LiTiRhPb in No. 216 / BLYP / computed smallest direct gap 1.217 eV
Rb4OBrI in No. 107, at the lattice parameters of K4OBrI / r²SCAN+D3(BJ)-ATM (remark: without LO-TO splitting) / highest-frequency Γ mode without LO–TO splitting 290 cm⁻¹
Cd3Zn2Sn in No. 123 / SOGGA / atomic volume 19 Å³ per atom
ordered Hg0.75Zn0.25S0.75Te0.25 in No. 160 / r²SCAN (remark: without LO-TO splitting) / highest-frequency Γ mode without LO–TO splitting 277 cm⁻¹
AgCoPd2As2 in P-4m2, on the lattice of RhCoPd2As2 / TM / magnetic moment 0.2 μB per atom
Sr2AgAu4Sb3 in No. 115 / PBEsol (remark: without LO-TO splitting) / highest-frequency Γ mode without LO–TO splitting 183 cm⁻¹
AgRhCu3 in No. 10 / HSE06 / density of states within about 0.4 eV of the Fermi energy 0.416 states/eV per atom / mixing enthalpy with respect to R-3m Rh2Cu3 and R-3m Ag2Cu3 93.75 meV/atom
ScAuS2 in No. 160 / r²SCAN / lowest zone-center optical phonon frequency (negative if imaginary) -77.45 cm⁻¹ / relative permittivity εr (electronic contribution, averaged over directions) 9.880 / long-wavelength index of refraction (isotropic average) 3.143
RhCu4Al5 in No. 83 / LAK / atomic volume 13 Å³ per atom
Zr3Rh in Pm-3n / TM / density of states within about 0.2 eV of the Fermi energy 1.306 states/eV per atom
ordered BeZn0.25Cd0.75Se2 in No. 1 / PBEsol / relative permittivity εr (electronic contribution, averaged over directions) 6.857 / long-wavelength index of refraction (isotropic average) 2.619
wurtz-stannite MgCu2SiSe4, +2.4% [010] uniaxial strain, lateral dimensions fixed / HSE06 / computed smallest direct gap 2.025 eV
Ir4SbAs3Se4 in No. 146 / WC (remark: doubtful: it includes the strain energy of another functional's geometry) / mixing enthalpy with respect to P213 IrSbSe and P213 IrAsSe 24.25 meV/atom
Ba4AsBiO in I4mm / r²SCAN / effective mass of electrons 0.25 m_0
Pt5Cd in No. 12 / r²SCAN / formation energy -0.2 eV per atom
ZrTi2B6 in No. 166 / r²SCAN / atomic volume 9 Å³ per atom